Computed values

clean 2×1-reconstructed Si(001), reaction SiH3Cl(g) → SiH2Cl* + H* (dissociative adsorption) at facing atoms of two dimer rows (bare Si and bare Si), 2.36 nm² supercell | transition-state theory on RPBE//r²SCAN+rVV10 (remark: r2SCAN+rVV10 missed its lab check on barriers) | common logarithm of the reaction rate in s⁻¹ per open site under 1 Torr of reactant gas at 400 °C: -1.3 | common logarithm of the reaction rate in s⁻¹ per open site under 1 Torr of reactant gas at 600 °C: -0.6 | common logarithm of the reaction rate in s⁻¹ per open site under 1 Torr of reactant gas at 800 °C: -0.1 | common logarithm of the reaction rate in s⁻¹ per open site under 1 Torr of reactant gas at 1000 °C: 0.3
gas-phase reaction Zr(CH2SiMe3)Cl3 → ZrCl3 + CH2SiMe3 | CCSD(T)//PBE0-D3(BJ) (remark: not checked against measurements) | DH_298 (bond dissociation enthalpy): 309.9 kJ mol⁻¹